Crystal & Case & Method & Remark & Shortest Si-Ni bond distance [Å] & Longest Si–Ni bond length [Å] & Si–Si bond length [Å] & Si–Ta(ads) bond length [Å] \\
\hline
bare NiSi(010), in the setting Pnma, whose b is the shortest axis & surface Si atom (bonded to 4 Ni and Si, and to Ta of the adsorbate; 0.1 Å above the adsorbate-free surface's top heavy atom) beside reacted TaF5 (split into F4Ta (on Si) and F (on Si)), coverage 0.89 per nm² & r2SCAN+rVV10 & the thin slab distorts; the surface is metastable, as it has a lower form; other products may be lower & 2.25 & 2.42 & 2.50 & 2.52 \\